* monoclinic HfO2 [P21/c], F on O's site next to a vacancy of O, in its lowest form at each charge: hybrid DFT (HSE06) (remark: not checked against measurements) lowest principal value of the elastic dipole (positive if it expands the crystal) (charge -1, Fermi level at the valence band top) -3.4 eV, middle principal value of the elastic dipole (positive if it expands the crystal) (charge -1, Fermi level at the valence band top) -0.6 eV, highest principal value of the elastic dipole (positive if it expands the crystal) (charge -1, Fermi level at the valence band top) 7.6 eV
* monoclinic ZrO2 [P2_1/c], N_i, ground-state structure at each charge state q: hybrid DFT (HSE06) (remark: not checked against measurements) lowest principal value of the elastic dipole (positive if it expands the crystal) (charge +1, Fermi level at the valence band top) -1.3 eV, middle principal value of the elastic dipole (positive if it expands the crystal) (charge +1, Fermi level at the valence band top) 5.6 eV, highest principal value of the elastic dipole (positive if it expands the crystal) (charge +1, Fermi level at the valence band top) 9.8 eV
* ZrHfO4 [Pc], (N_O–Si_Hf) defect complex, ordered alloy, lowest-energy configuration for each charge state: DFT (r2SCAN) (remark: the supercell may bias an open shell's anisotropy; not checked against measurements) lowest principal value of the elastic dipole (positive if it expands the crystal) (charge +2, Fermi level at the valence band top) -5.7 eV, middle principal value of the elastic dipole (positive if it expands the crystal) (charge +2, Fermi level at the valence band top) 2.3 eV, highest principal value of the elastic dipole (positive if it expands the crystal) (charge +2, Fermi level at the valence band top) 12.3 eV
* β-Si3N4, (Mg_Si–O_N) defect complex, ground-state structure at each charge state q: hybrid DFT (HSE06) (remark: not checked against measurements) lowest principal value of the elastic dipole (positive if it expands the crystal) (charge -1, Fermi level at the valence band top) 6.6 eV, middle principal value of the elastic dipole (positive if it expands the crystal) (charge -1, Fermi level at the valence band top) 13.4 eV, highest principal value of the elastic dipole (positive if it expands the crystal) (charge -1, Fermi level at the valence band top) 16.3 eV
* anatase (TiO2), Sn_Ti, ground-state structure at each charge state q: DFT (r2SCAN) (remark: the supercell may bias an open shell's anisotropy; not checked against measurements) lowest principal value of the elastic dipole (positive if it expands the crystal) (charge +1, Fermi level at the valence band top) 8.0 eV, middle principal value of the elastic dipole (positive if it expands the crystal) (charge +1, Fermi level at the valence band top) 9.8 eV, highest principal value of the elastic dipole (positive if it expands the crystal) (charge +1, Fermi level at the valence band top) 12.4 eV
* alpha-Al2O3 [R-3c], Sc on Al's site next to a vacancy of Al, in the lowest form on its migration path: DFT (PBEsol) (remark: a rival form or path lies close; not checked against measurements) lowest principal value of the elastic dipole (positive if it expands the crystal) (charge -3, Fermi level at the valence band top) 4.4 eV, middle principal value of the elastic dipole (positive if it expands the crystal) (charge -3, Fermi level at the valence band top) 29.3 eV, highest principal value of the elastic dipole (positive if it expands the crystal) (charge -3, Fermi level at the valence band top) 29.3 eV
* zinc-blende SiGe [F-43m], Co_Si, ordered alloy, lowest-energy configuration for each charge state: DFT (r2SCAN) (remark: not checked against measurements) lowest principal value of the elastic dipole (positive if it expands the crystal) (charge 0) -4.5 eV, middle principal value of the elastic dipole (positive if it expands the crystal) (charge 0) -4.5 eV, highest principal value of the elastic dipole (positive if it expands the crystal) (charge 0) 2.5 eV
* diamond (C), (N_C–H_i) defect complex, ground-state structure at each charge state q: DD-r²SCAN lowest principal value of the elastic dipole (positive if it expands the crystal) (charge 0) -0.7 eV, middle principal value of the elastic dipole (positive if it expands the crystal) (charge 0) -0.7 eV, highest principal value of the elastic dipole (positive if it expands the crystal) (charge 0) 41.9 eV
* A-type La2O3, (Y_La–V_La) defect complex, in the lowest-energy configuration along its migration path: DFT (r2SCAN) (remark: a rival form or path lies close; not checked against measurements) lowest principal value of the elastic dipole (positive if it expands the crystal) (charge -3, Fermi level at the valence band top) -1.0 eV, middle principal value of the elastic dipole (positive if it expands the crystal) (charge -3, Fermi level at the valence band top) 5.9 eV, highest principal value of the elastic dipole (positive if it expands the crystal) (charge -3, Fermi level at the valence band top) 7.2 eV
* diamond cubic Si [Fd-3m], C on Si's site next to N on Si's site, in its lowest form at each charge: DD-r²SCAN lowest principal value of the elastic dipole (positive if it expands the crystal) (charge 0) -30.9 eV, middle principal value of the elastic dipole (positive if it expands the crystal) (charge 0) -30.9 eV, highest principal value of the elastic dipole (positive if it expands the crystal) (charge 0) -3.6 eV
* BN [F-43m], C on N's site next to a vacancy of B, in its lowest form at each charge: DFT (r2SCAN) (remark: not checked against measurements) lowest principal value of the elastic dipole (positive if it expands the crystal) (charge -1, Fermi level at the valence band top) -3.3 eV, middle principal value of the elastic dipole (positive if it expands the crystal) (charge -1, Fermi level at the valence band top) 7.7 eV, highest principal value of the elastic dipole (positive if it expands the crystal) (charge -1, Fermi level at the valence band top) 14.7 eV
* MnP-type NiSi, W_Ni: DFT (PBEsol) (remark: not checked against measurements) lowest principal value of the elastic dipole (positive if it expands the crystal) 7.1 eV, middle principal value of the elastic dipole (positive if it expands the crystal) 9.9 eV, highest principal value of the elastic dipole (positive if it expands the crystal) 12.5 eV
* α-quartz SiO2, (F_O–V_Si) defect complex, ground-state structure at each charge state q: DFT (r2SCAN) (remark: the supercell may bias an open shell's anisotropy; not checked against measurements) lowest principal value of the elastic dipole (positive if it expands the crystal) (charge 0) -14.3 eV, middle principal value of the elastic dipole (positive if it expands the crystal) (charge 0) 5.0 eV, highest principal value of the elastic dipole (positive if it expands the crystal) (charge 0) 6.8 eV
* 4H-SiC, Ru_i, ground-state structure at each charge state q: hybrid DFT (HSE06) (remark: not checked against measurements) lowest principal value of the elastic dipole (positive if it expands the crystal) (charge -1, Fermi level at the valence band top) 22.2 eV, middle principal value of the elastic dipole (positive if it expands the crystal) (charge -1, Fermi level at the valence band top) 24.3 eV, highest principal value of the elastic dipole (positive if it expands the crystal) (charge -1, Fermi level at the valence band top) 31.5 eV
* cubic BAs [F-43m], (V_B–H_i) defect complex, ground-state structure at each charge state q: DD-r²SCAN (remark: not checked against measurements) lowest principal value of the elastic dipole (positive if it expands the crystal) (charge -1, Fermi level at the valence band top) -3.7 eV, middle principal value of the elastic dipole (positive if it expands the crystal) (charge -1, Fermi level at the valence band top) 2.1 eV, highest principal value of the elastic dipole (positive if it expands the crystal) (charge -1, Fermi level at the valence band top) 5.8 eV
* wurtzite AlN [P63mc], Li on Al's site next to interstitial H, in its lowest form at each charge: DD-r²SCAN (remark: not checked against measurements) lowest principal value of the elastic dipole (positive if it expands the crystal) (charge -1, Fermi level at the valence band top) 1.3 eV, middle principal value of the elastic dipole (positive if it expands the crystal) (charge -1, Fermi level at the valence band top) 10.8 eV, highest principal value of the elastic dipole (positive if it expands the crystal) (charge -1, Fermi level at the valence band top) 10.8 eV
* alpha-Ti, B_i, in the lowest-energy configuration along its migration path: RPBE (remark: the same calculation in PBEsol missed its lab check) lowest principal value of the elastic dipole (positive if it expands the crystal) 5.6 eV, middle principal value of the elastic dipole (positive if it expands the crystal) 5.6 eV, highest principal value of the elastic dipole (positive if it expands the crystal) 8.9 eV
* cubic Sc2O3 [Ia-3], interstitial B, in the lowest form on its migration path: hybrid DFT (HSE06) (remark: a rival form or path lies close; not checked against measurements) lowest principal value of the elastic dipole (positive if it expands the crystal) (charge +3, Fermi level at the valence band top) 9.9 eV, middle principal value of the elastic dipole (positive if it expands the crystal) (charge +3, Fermi level at the valence band top) 14.1 eV, highest principal value of the elastic dipole (positive if it expands the crystal) (charge +3, Fermi level at the valence band top) 16.4 eV
* α-Ge, O_i, ground-state structure at each charge state q: DFT (r2SCAN) lowest principal value of the elastic dipole (positive if it expands the crystal) (charge 0) 2.5 eV, middle principal value of the elastic dipole (positive if it expands the crystal) (charge 0) 2.6 eV, highest principal value of the elastic dipole (positive if it expands the crystal) (charge 0) 13.5 eV
* MgO [Fm-3m], Ni on Mg's site next to a vacancy of Mg, in the lowest form on its migration path: DFT (r2SCAN) (remark: a rival form or path lies close; the supercell may bias an open shell's anisotropy; not checked against measurements) lowest principal value of the elastic dipole (positive if it expands the crystal) (charge -2, Fermi level at the valence band top) 3.2 eV, middle principal value of the elastic dipole (positive if it expands the crystal) (charge -2, Fermi level at the valence band top) 3.9 eV, highest principal value of the elastic dipole (positive if it expands the crystal) (charge -2, Fermi level at the valence band top) 3.9 eV
* bixbyite In2O3, Mn_i, in the lowest-energy configuration along its migration path: DFT (r2SCAN) (remark: depends on the cell's size; a rival form or path lies close; the supercell may bias an open shell's anisotropy; not checked against measurements) lowest principal value of the elastic dipole (positive if it expands the crystal) (charge +3, Fermi level at the valence band top) 7.4 eV, middle principal value of the elastic dipole (positive if it expands the crystal) (charge +3, Fermi level at the valence band top) 13.9 eV, highest principal value of the elastic dipole (positive if it expands the crystal) (charge +3, Fermi level at the valence band top) 19.0 eV
* rutile SnO2, F_O, ground-state structure at each charge state q: hybrid DFT (HSE06) (remark: not checked against measurements) lowest principal value of the elastic dipole (positive if it expands the crystal) (charge +1, Fermi level at the valence band top) -4.9 eV, middle principal value of the elastic dipole (positive if it expands the crystal) (charge +1, Fermi level at the valence band top) 2.4 eV, highest principal value of the elastic dipole (positive if it expands the crystal) (charge +1, Fermi level at the valence band top) 6.5 eV
* α-Ta, (Al_Ta–V_Ta) defect complex, in the lowest-energy configuration along its migration path: DFT (PBEsol) (remark: a rival form or path lies close; this method missed its lab check) lowest principal value of the elastic dipole (positive if it expands the crystal) -14.0 eV, middle principal value of the elastic dipole (positive if it expands the crystal) -14.0 eV, highest principal value of the elastic dipole (positive if it expands the crystal) -12.0 eV
* beta-Ga2O3, Ca_Ga, ground-state structure at each charge state q: DFT (r2SCAN) (remark: not checked against measurements) lowest principal value of the elastic dipole (positive if it expands the crystal) (charge -1, Fermi level at the valence band top) 12.6 eV, middle principal value of the elastic dipole (positive if it expands the crystal) (charge -1, Fermi level at the valence band top) 13.9 eV, highest principal value of the elastic dipole (positive if it expands the crystal) (charge -1, Fermi level at the valence band top) 16.7 eV